DFT results

We ran BEEF-vdW on cubic Be1 Cd3 Te4 (P-43m) and found that its maximum zone-centre phonon frequency ω_max of the modelled cell is 370.0 cm⁻¹. We ran HISS on orthorhombic Au1 C1 N1 S1 (Pnnm) and found that its maximum zone-centre phonon frequency ω_max of the modelled cell is 2341 cm⁻¹. When orthorhombic Na2 S1 (Pnma) is calculated with MACE-MPA-0+D3(BJ) (machine-learned potential), the maximum zone-centre phonon frequency ω_max of the modelled cell is 273.3 cm⁻¹. When Cs3KI4 (Cmmm) is calculated with r²SCAN+D4, the maximum zone-centre phonon frequency ω_max of the modelled cell is 91.79 cm⁻¹. We ran r2SCAN on orthorhombic S5 Sn4 Sr1 (Immm) and found that its maximum zone-centre phonon frequency ω_max of the modelled cell is 243.9 cm⁻¹. When orthorhombic Ag2 K1 Mg2 Rb1 Te4 (C222) is calculated with HSE06, the maximum zone-centre phonon frequency ω_max of the modelled cell is 251.7 cm⁻¹ and the energy of mixing ΔE_mix (reference states: RbMgAgTe2 and KMgAgTe2, both in space group I-4m2) is 0.724 meV per atom. When trigonal YOF is calculated with SevenNet-0 (machine-learned potential), the maximum zone-centre phonon frequency ω_max of the modelled cell is 534.9 cm⁻¹. We ran HSE06 on monoclinic Cu2 Ga2 S3 Te1 (C2) and found that its maximum zone-centre phonon frequency ω_max of the modelled cell is 342.8 cm⁻¹ and its energy of mixing ΔE_mix (reference states: CuGaS2 and CuGaTe2, both in space group I-42d) is 39.92 meV per atom. We ran HSE06+D3 on monoclinic ordered Si0.25Ge0.75Cl2 (Pm) and found that its maximum zone-centre phonon frequency ω_max of the modelled cell is 603.2 cm⁻¹ and its energy of mixing ΔE_mix (reference states: SiCl2 and GeCl2, both in space group Pnma) is 1.382 meV per atom. We ran SevenNet-l3i5 (machine-learned potential) on tetragonal Fe1 Ga1 Ge1 (P4/nmm) and found that its maximum zone-centre phonon frequency ω_max of the modelled cell is 234.0 cm⁻¹. When Ga3Te2 (C2/m) is calculated with MACE-MPA-0 (machine-learned potential), the maximum zone-centre phonon frequency ω_max of the modelled cell is 129.7 cm⁻¹. When rhombohedral Ba1 Br3 Cs1 (R-3c) (lattice fixed to that of CsPbBr3) is calculated with B3LYP, the maximum zone-centre phonon frequency ω_max of the modelled cell is 159.4 cm⁻¹. We ran r2SCAN on monoclinic Hg1 Mg1 S1 Se2 Zn1 (Cc) and found that its maximum zone-centre phonon frequency ω_max of the modelled cell is 340.8 cm⁻¹ and its energy of mixing ΔE_mix (reference states: Mg2ZnSSe2 and Hg2ZnSSe2, both in space group Imm2) is 1.197 meV per atom. When tetragonal Ga4 Ge1 S2 Si1 (I-4) is calculated with HSE06, the maximum zone-centre phonon frequency ω_max of the modelled cell is 398.6 cm⁻¹ and the energy of mixing ΔE_mix (reference states: Ga2GeS and Ga2SiS, both in space group I-42d) is 0.364 meV per atom. When KRb3Sr4As4 (I4mm) is calculated with Hartree-Fock+SOC, the maximum zone-centre phonon frequency ω_max of the modelled cell is 164.2 cm⁻¹. When monoclinic Al1 Ga2 In5 N8 (Cm) is calculated with PET-OMAD-S (machine-learned potential), the maximum zone-centre phonon frequency ω_max of the modelled cell is 671.0 cm⁻¹ and the energy of mixing ΔE_mix (reference states: In5Al3N8 and In5Ga3N8, both in space group Cm) is 0.984 meV per atom.